Ca₆AuN₃Br₂ (#164) / r2SCAN / density of states effective mass for electrons: 1.4 m₀ / conduction band effective density of states N_c at 300 K: 4e+19 cm^-3 / energy separation between the two lowest conduction bands: 1.37 eV / hole mass: 6.9 m₀ / m_h* (DOS): 19 m₀ / N_v at 300 K: 2.1e+21 cm^-3
GdBiO₂S (#156) / r2SCAN / density of states effective mass for electrons: 2.0 m₀ / conduction band effective density of states N_c at 300 K: 7.1e+19 cm^-3 / energy difference from the first conduction band to the next with the same spin: 0.10 eV / hole mass: 0.81 m₀ / m_h* (DOS): 1.1 m₀ / N_v at 300 K: 2.8e+19 cm^-3